First-principles data

1. adsorbate-free Cu(100) surface, ordered monolayer of the phosphonic acid C10H6F17O3P (R-PO(OH)2 → RPO3H* + ½ H2, R = 1H,1H,2H,2H-perfluorodecyl), molecules packed at 2.25 per nm², 1 to a cell: r²SCAN+rVV10 on rev-vdW-DF2 geometries (remark: this kind of calculation missed its lab check; such changes were mostly too negative) work function shift ΔΦ on coating -0.59 eV
2. surface-hydroxylated alpha-Al2O3(0001) with bridged OH groups at an areal density of 15.3 nm⁻², ordered monolayer of the aminosilane C8H21NSi (O-H* + R-SiMe2(NMe2) → O-SiMe2R* + HNMe2, R = butyl), molecules packed at 2.56 per nm², 2 to a cell: BEEF-vdW on rev-vdW-DF2 geometries (remark: this kind of calculation missed its lab check; such changes were mostly too negative) ΔΦ (vacuum level shift, no band bending) 0.36 eV
3. adsorbate-free W(110) surface, ordered monolayer of the phosphonic acid C12H27O3P (R-PO(OH)2 → RPO3* + H2, R = dodecyl), molecules packed at 4.72 per nm², 1 to a cell: rev-vdW-DF2 (remark: this kind of calculation missed its lab check; such changes were mostly too negative) work function shift ΔΦ on coating -1.74 eV
4. bare monoclinic HfO2(-111) substrate, ordered monolayer of the sulfonic acid C18H38O3S (R-SO3H → RSO3* + H*, R = octadecyl, H* on a surface anion), molecules packed at 4.58 per nm², 2 to a cell: r²SCAN+rVV10 on rev-vdW-DF2 geometries (remark: this kind of calculation missed its lab check; such changes were mostly too negative) ΔΦ (vacuum level shift, no band bending) -0.61 eV